First-principles data

zirconium gold antimonide (Zr2AuSb3) [P-4m2] by r²SCAN+rVV10 => calculated band gap 0.00 eV
Bi3SbTe6 [P21/m], S at an interstitial site by the study of a defect (r²SCAN+rVV10, against HSE06's band edges) => defect formation energy E_f (E_F at midgap, most favorable chemical potentials) 0.87 eV, midgap interstitial formation energy E_form relative to the elemental phase 0.51 eV
La2SbN [P21/m], (001) surface plane by r²SCAN => surface energy γ 0.37 J/m^2
orthorhombic trinickel bis(arsenate) by r²SCAN => elongation of the equilibrium crystal habit 1.02, flatness of the minimum-surface-energy crystal shape 1.05, fraction of the Wulff shape covered by the predominant {hkl} family 31 %, average surface energy of the equilibrium crystal shape 1.173 J/m^2, formation energy of a 5 nm nanoparticle -1.222 eV per atom, degree of sphericity of the equilibrium crystal habit 0.96